Simulation summary

Task: estimate the GGA-PBEsol result for a Ti substitutional on vanadium (Ti_V) in BaV2P4O14 in P-1, triclinic (on 1 of 4 sublattice sites).
Answer: substitution energy -1.95 eV

Q: What does PET-OMat-S (machine-learned potential) give for Sc substituting for Zr (12-fold site) in Zr5Te4 in I4/m (1 in 15)?
A: The substitution energy is 0.26 eV.